{"compound": "LiCd2SbTe", "space_group": "No. 156", "system": "temperature: 600", "method": "PET-MAD, anharmonic (SCPH), on a structure that the potential relaxed and DFT didn't", "static ω_min in the supercell (SCPH, ML potential, T = 600 K) [1/cm]": -13, "SCPH static frequency of the lowest cell-doubling phonon at 600 K with an MLIP [1/cm]": -11, "static frequency of the lowest Γ-point optical phonon at 600 K from SCPH with a machine-learned potential [1/cm]": 18, "static SCPH frequency of the lowest zone-center optical mode (when polar) at 600 K using an MLIP [1/cm]": 18, "SCPH anharmonicity score at 600 K computed with a machine-learned interatomic potential": 0.59, "minimum T with no imaginary phonon modes (SCPH + MLIP) [K]": 1020}
{"compound": "SrSn4Te5", "space_group": "No. 87", "system": "temperature: 600", "method": "PET-OMAD, anharmonic (SCPH), on a structure that the potential relaxed and DFT didn't", "static ω_min in the supercell (SCPH, ML potential, T = 600 K) [1/cm]": 19, "SCPH static frequency of the lowest cell-doubling phonon at 600 K with an MLIP [1/cm]": 25, "static frequency of the lowest Γ-point optical phonon at 600 K from SCPH with a machine-learned potential [1/cm]": 40, "static SCPH frequency of the lowest zone-center optical mode (when polar) at 600 K using an MLIP [1/cm]": 40, "SCPH anharmonicity score at 600 K computed with a machine-learned interatomic potential": 0.45, "SCPH atomic volume at 600 K using a machine learning interatomic potential [Å^3/atom]": 33.38}
{"compound": "K2Pt", "space_group": "No. 62", "system": "temperature: 600", "method": "PET-OMAD, anharmonic (SCPH), on a structure that the potential relaxed and DFT didn't", "static ω_min in the supercell (SCPH, ML potential, T = 600 K) [1/cm]": 15, "SCPH static frequency of the lowest cell-doubling phonon at 600 K with an MLIP [1/cm]": 18, "static frequency of the lowest Γ-point optical phonon at 600 K from SCPH with a machine-learned potential [1/cm]": 26, "SCPH anharmonicity score at 600 K computed with a machine-learned interatomic potential": 0.49, "SCPH atomic volume at 600 K using a machine learning interatomic potential [Å^3/atom]": 33.06, "vibrational free energy F_vib at T = 600 K (SCPH, ML potential) [meV/atom]": -268.6}
{"compound": "K2HgCdSb2", "space_group": "No. 115", "system": "temperature: 600", "method": "PET-MAD, anharmonic (SCPH), on a structure that the potential relaxed and DFT didn't", "static ω_min in the supercell (SCPH, ML potential, T = 600 K) [1/cm]": 16, "SCPH static frequency of the lowest cell-doubling phonon at 600 K with an MLIP [1/cm]": 16, "static frequency of the lowest Γ-point optical phonon at 600 K from SCPH with a machine-learned potential [1/cm]": 39, "static SCPH frequency of the lowest zone-center optical mode (when polar) at 600 K using an MLIP [1/cm]": 39, "anharmonicity score σ^A with quantum zero-point fluctuations at 600 K from SCPH using an MLIP": 0.51, "SCPH atomic volume at 600 K using a machine learning interatomic potential [Å^3/atom]": 34.05}